Task: estimate the r2SCAN with semicore states result for an O atom (bonded to 2 In and 2 Zn at 1.94 to 2.18 Å) in InGaZnO₄ quenched into the amorphous state at 270 K ps⁻¹ (defect-free, quenched sample 6) (remark: such values missed their lab check; a learned potential made the glass).
Answer: NQCC C_Q for ¹⁷O 2.49 MHz